Computed values

Task: estimate the transition-state theory on optB88-vdW//r2SCAN+rVV10 result for the reaction CF3C2H4SH → C3H4F3S* + H* (by S-H scission, with the H going to the surface's N) on clean TiN(100) surface (cell footprint 1.16 nm², gas pressure set to 10 Pa) (remark: r2SCAN+rVV10 missed its lab check on sticking probabilities; the product can fall back, so it assumes a further step that takes 1 s; with estimated vibrations).
Answer: log10 of the net rate per site in s⁻¹, ignoring competing reactions (150 °C) -1.8, log10 of the net rate per site in s⁻¹, ignoring competing reactions (250 °C) -4.2, log10 of the net rate per site in s⁻¹, ignoring competing reactions (350 °C) -5.8 and log10 of the net rate per site in s⁻¹, ignoring competing reactions (450 °C) -6.9

Q: What does r2SCAN+rVV10 give for the reaction OctPO3H2 → C8H18O3P* + H* (by O-H scission, opening one of the surface's Si-N bonds; OctPO3H2 = octylphosphonic acid) on amorphous Si₃N₄ with surface densities of 4.3 NH₂ and 4.3 NH per nm² (simulation cell cross-section 2.33 nm²) (remark: one patch of a glass that a learned potential made; the slab has a lower form)?
A: The H-N distance at the transition state (a bond that the reaction forms) is 1.01 Å, the O-Si distance at the transition state (a bond that the reaction forms) is 1.71 Å, the O-H distance at the transition state (a bond that the reaction breaks) is 2.16 Å, the N-Si distance at the transition state (a bond that the reaction breaks) is 2.49 Å and the lower bound on the transition state's imaginary frequency is 148 cm-1.

Task: estimate the HSE06 ΔSCF on r2SCAN+rVV10 geometries result for a C atom (in C2H5; bonded to 2 H and C, and to Al of the surface; one of 2 alike) of reacted AlEt3 (split into C2H5Al (on O) and 2 × C2H5 (on Al)) on bare (0001) surface of α-Al₂O₃ (adsorption density 0.73 nm⁻²) (remark: not checked against measurements; other products may be lower).
Answer: core-level C 1s binding-energy shift (relative to C bonded to 2 H, C and Al in gaseous AlEt3) -1.81 eV

Task: estimate the PBEsol ΔSCF on HSE06 geometries result for an Al atom (bonded to 3 O at 1.75 to 1.77 Å and 1 F at 1.83 Å; bonded to the added F; 0.5 Å into the amorphous Al2O3 from the interface) at an O vacancy with added F (charge +1; 0.9 Å into the amorphous Al2O3 from the interface) in a stack of β-phase Ga₂O₃(-201) with an amorphous Al₂O₃ overlayer (remark: atoms' shifts narrowly missed their lab check; one small model of the interface; the glass has partly ordered; the frozen core made Al's shifts 12% off in test molecules).
Answer: core-level Al 2p binding-energy shift (relative to the same atom without the defect) 1.01 eV, initial-state part of the Al 2p shift (relative to the same atom without the defect) 0.96 eV and final-state (screening) part of the Al 2p shift (relative to the same atom without the defect) 0.05 eV

Q: What does r2SCAN-D4//PBE0-D3(BJ) give for the gas-phase reaction VO(OiPr)3 + NH3 → VO(NH2)(OiPr)2 + iPrOH (remark: not checked against measurements)?
A: The reaction enthalpy at 298 K is 63.5 kJ/mol.

Task: estimate the RPBE//rev-vdW-DF2 result for *CHCHCHCHCCHO + *O → *CCHCHCHCCHO + *OH on Ir(211) (remark: not checked against measurements).
Answer: reaction energy (each species adsorbed separately) 0.52 eV

Task: estimate the LC-ωPBE-D3(BJ)/SMD//B3LYP-D4 result for the aqueous cleavage of the Si-Si bond of Si(OSiH3)3-SiH3 (a cluster model of silicon under its native oxide) by OH⁻ (3 further explicit waters, etchant at 1 mol/L, associative path) (remark: this method missed its lab check; the change with temperature is unreliable).
Answer: log10 of the Eyring rate per bond in s⁻¹ (80 °C, 1 mol/L of etchant) 3.9

Q: What does DFT-PBEsol give for oxygen vacancies in rock-salt magnesium oxide (neutral charge state) (remark: a lower structure may have been missed; this charge state may not be the stable one)?
A: The distance from the vacant site to Mg (the 6 nearest Mg) is 2.12 Å.

Task: estimate the r2SCAN+rVV10 result for one Ag atom on suspended graphene with a hexa-vacancy comprising one hexagonal ring (at its adsorption site) (remark: this method missed its lab check).
Answer: distance from the sheet's mid-plane 0.00 Å

Q: What does r2SCAN-D4//ωB97X-D3(BJ) give for the polar dissociation of an isolated IrO₂H molecule to IrO₂⁺ and H⁻ by electron impact (remark: not checked against measurements)?
A: The thermochemical threshold energy at 0 K is 13.40 eV.

Q: What does HSE06-D3(BJ)//r2SCAN+rVV10 with a ωB97M-V cluster correction give for the etch step (*Si)2(*SiH)SnH + HCl(g) → (*Si)2SnHCl + *SiH2 (HCl breaking the Sn-Si dimer bond; Sn in place of the reacting Si atom) on Si(100)-(2×1), with one H on each dimer atom (1.18 nm² cell) (remark: r2SCAN+rVV10 missed its lab check on barriers)?
A: The activation barrier (from the adsorbed state) is 1.45 eV, the transition-state energy (relative to the separated reactants) is 1.31 eV, the reverse barrier is 1.97 eV and the overall barrier (largest rise from any state to a later one) is 1.45 eV.

Q: What does r2SCAN+rVV10 give for polar orthorhombic (Pca21) Hf0.5Zr0.5O2 (clamped to the polar phase's (111) plane at -1% biaxial strain, in its own lowest orientation, one quasi-random Hf16Zr16O64 cell)?
A: The effective coordination number of Hf is 6.8, the mean bond length of Hf is 2.126 Å, the effective coordination number of Zr is 6.8, the mean bond length of Zr is 2.139 Å, the effective coordination number of O is 3.4 and the mean bond length of O is 2.131 Å.

Task: estimate the DFT (r2SCAN) result for wurtzite GaN doped with 33.3% Sc on the cation sites ((0001)-oriented film at -2% biaxial strain, single Ga₃₂Sc₁₆N₄₈ special quasirandom structure) (remark: not checked against measurements).
Answer: lattice constant a 3.238 Å and lattice constant c 5.310 Å

Q: What does ωB97X-D3(BJ) give for gaseous MnBr(CO) (name: bromo(carbonyl)manganese)?
A: The Mn-Br distance is 2.334 Å, the Mn-C distance is 1.928 Å and the Br-Mn-C angle is 180 degrees.

Task: estimate the RPBE ΔSCF on r2SCAN+rVV10 geometries result for an I atom (bonded to C, and to 3 Mo of the surface) of intact adsorbed EtI on clean Mo(110) surface (adsorption density 0.89 nm⁻²) (remark: not checked against measurements; at best metastable, as a reacted form is lower).
Answer: core-level I 3d5/2 binding-energy shift (relative to I bonded to C in gaseous EtI, after adding the adsorbate-free surface's work function) -1.28 eV

Q: What does RPBE give for one Cu adatom at the A step of Pt(111), the step with a square microfacet (remark: the same calculation in r2SCAN+rVV10 missed its lab check on barriers)?
A: The hopping barrier on the upper terrace is 0.165 eV, the hopping barrier along the step's foot is 0.536 eV, the barrier for descending the step by a hop, from its upper edge is 0.225 eV, the Ehrlich-Schwoebel barrier by a hop (descent saddle less terrace saddle) is -0.015 eV, the barrier for descending the step by exchange, from its upper edge is 0.550 eV and the Ehrlich-Schwoebel barrier by exchange (descent saddle less terrace saddle) is 0.310 eV.

Task: estimate the r2SCAN+rVV10 result for tetragonal P42/nmc ZrO₂ with Zn substituting 3.12% of the cation sites and charge-compensating vacancies on 1.56% of the O sites (no applied stress, one SQS realization with cell contents Zr₃₁ZnO₆₃).
Answer: volume per cation site 33.54 Å³

Q: What does r2SCAN on r2SCAN+rVV10 geometries give for a surface Ru atom (bonded to 9 Ru, and to B and Cl of the adsorbate; 0.1 Å above the adsorbate-free surface's top heavy atom; one of 3 alike) beside the adsorbed product of the step BCl3 → BCl2* + Cl* on clean Ru(0001) surface (adsorption density 0.99 nm⁻²) (remark: the product may have lower forms)?
A: The Bader charge of Ru (ground state) is 0.06 e and the Bader charge of Ru (with the core hole, counting its charge) is -0.23 e.

Q: What does DFT (LDA) give for wurtzite Al₀.₇₅Sc₀.₂₅N doped with 16.7% Y on the cation sites ((0001)-oriented film at +1% biaxial strain, single Al₂₈Sc₁₂Y₈N₄₈ special quasirandom structure) (remark: not checked against measurements)?
A: The lattice constant a is 3.368 Å and the lattice constant c is 4.892 Å.

Q: What does ωB97M-V//ωB97X-D3(BJ) give for the gas-phase dissociation POCl3⁺ → POCl2⁺ + Cl (remark: not checked against measurements)?
A: The dissociation energy at 0 K is 1.54 eV.

Q: What does a collision-limit estimate on PBE0-D3(BJ) give for the gas-phase reaction InMeCl2 → InCl2 + Me (remark: not checked against measurements)?
A: The log10 of an upper bound on the high-pressure rate constant in s⁻¹ (200 °C) is -9.8, the log10 of an upper bound on the high-pressure rate constant in s⁻¹ (300 °C) is -4.9 and the log10 of an upper bound on the high-pressure rate constant in s⁻¹ (400 °C) is -1.5.

Q: What does CCSD(T)//ωB97X-D3(BJ) give for the gas-phase dissociative ionization e⁻ + Nb(O)Me3 → NbMe3 + O⁺ + 2 e⁻ (remark: not checked against measurements; a large triples correction)?
A: The thermochemical threshold energy at 0 K is 21.75 eV.

Q: What does HSE06 on r2SCAN geometries give for a Zn atom (bonded to 6 O; 3.93 Å from the defect) at interstitial H (charge -1; as a hydroxyl; nearest metals Ga at 2.4 Å, Ga at 2.5 Å, Ga at 2.7 Å, In at 2.8 Å and Ga at 2.9 Å) in amorphous-phase InGaZnO₄ (remark: such values missed their lab check; a learned potential made the glass; it may ionize in a larger cell; metals trap two of the electrons, and in HSE06 such forms are almost never as stable as charge +1)?
A: The quadrupole coupling C_Q of ⁶⁷Zn is 20.4 MHz.

Q: What does r2SCAN ΔSCF on r2SCAN+rVV10 geometries give for a C atom (bonded to 3 H and C; one of 4 alike) of intact adsorbed Hf(NEtMe)4 on hydroxylated monoclinic HfO2(-111), with 2.3 terminal OH and 2.3 bridging OH per nm² (coverage 0.76 per nm²) (remark: not checked against measurements)?
A: The core-level C 1s binding-energy shift (relative to C bonded to 3 H and C in gaseous Hf(NEtMe)4) is -0.50 eV, the initial-state part of the C 1s shift (relative to C bonded to 3 H and C in gaseous Hf(NEtMe)4) is 0.57 eV and the final-state (screening) part of the C 1s shift (relative to C bonded to 3 H and C in gaseous Hf(NEtMe)4) is -1.07 eV.

Q: What does rev-vdW-DF2 give for the reaction Nb(CH3O)5(g) + 2 SiH3N(CH3)2(g) → NbSi2(s) + 2 CH3NCH2(g) + 5 CO(g) + 23/2 H2(g) (remark: this method missed its lab check, putting depositions too far uphill)?
A: The electronic reaction energy is 12.17 eV, the reaction free energy with each gas at 1 bar (200 °C) is 0.43 eV, the reaction free energy with each gas at 1 bar (300 °C) is -1.53 eV and the reaction free energy with each gas at 1 bar (400 °C) is -3.51 eV.

Q: What does HSE06 + one-dimensional multiphonon theory give for an Au-for-Ga substitution in wurtzite gallium nitride (total magnetic moment 2 μB for q = 0 and 1 μB for q = -1) (remark: from an extrapolated curve; other routes probably dominate; such values missed their lab check badly, and real capture can be far faster)?
A: The direct multiphonon capture cross-section at 300 K (electron capture at charge 0) is 7.9e-22 cm², the direct multiphonon capture cross-section at 150 K (electron capture at charge 0) is 1.4e-22 cm², the direct multiphonon capture cross-section at 450 K (electron capture at charge 0) is 5.5e-21 cm², the direct multiphonon capture coefficient at 300 K (electron capture at charge 0) is 2.1e-14 cm³/s, the activation energy of the capture cross-section near 300 K (electron capture at charge 0) is 0.10 eV and the direct multiphonon capture cross-section at 300 K (hole capture at charge -1) is 1.7e-19 cm².

Task: estimate the PBE0-D3(BJ)/SMD//B3LYP-D4 result for the aqueous cleavage of the Si-N bond of Si(NH2)3-NHSi(OH)3 (a cluster model of silicon nitride) by acid hydrolysis with H3O⁺ (3 further explicit waters, etchant at 1 mol/L, associative path) (remark: this method missed its lab check; in ωB97M-V/SMD it lies below a neighboring minimum, so is no barrier from that side).
Answer: Gibbs energy of the second transition state relative to the separated reactants (H transfer, 25 °C) -14.9 kJ/mol

Task: estimate the PBEsol + Boltzmann transport result for Ni₃SrGe₂ in P6₃/mmc, no. 194 (remark: the same calculation in r2SCAN missed its lab check).
Answer: electron mean free path at 295 K, as ρλ over the phonon-limited resistivity (along a) 9.29 nm, electron mean free path at 295 K, as ρλ over the phonon-limited resistivity (along c) 4.97 nm, current-weighted electron mean free path at 295 K (along a) 9.74 nm and current-weighted electron mean free path at 295 K (along c) 6.95 nm

Task: estimate the LAK on r2SCAN geometries result for a Ga atom (bonded to 5 O at 1.90 to 2.06 Å) in amorphous In-Ga-Zn oxide (In:Ga:Zn = 2:2:1) (defect-free, quenched sample 3) (remark: such values missed their lab check; a learned potential made the glass).
Answer: quadrupole coupling C_Q of ⁷¹Ga -9.9 MHz

Task: estimate the B2GP-PLYP-D3(BJ)//ωB97X-D3(BJ) result for the gas-phase ion-pair formation e⁻ + Mo(NtBu)F → Mo(NtBu)⁺ + F⁻ + e⁻ (remark: not checked against measurements; spin-contaminated).
Answer: thermochemical threshold energy at 0 K 8.89 eV

Task: estimate the ωB97M-V//PBE0-D3(BJ) result for the gas-phase reaction Cu(Me-amd)2 + H2O → Cu(OH)(Me-amd) + HMe-amd (Me-amd: N,N'-dimethylacetamidinato) (remark: not checked against measurements).
Answer: reaction enthalpy at 298 K 52.4 kJ/mol, Gibbs energy of reaction at 298 K and 1 bar 42 kJ/mol, Gibbs energy of reaction at 500 K and 1 bar 32 kJ/mol and Gibbs energy of reaction at 700 K and 1 bar 21 kJ/mol

Task: estimate the ωB97M-V//ωB97X-D3(BJ) result for the gas-phase dissociation SbMe2(NHMe) → SbMe(NHMe) + CH3 (remark: not checked against measurements).
Answer: bond dissociation energy at 0 K 2.45 eV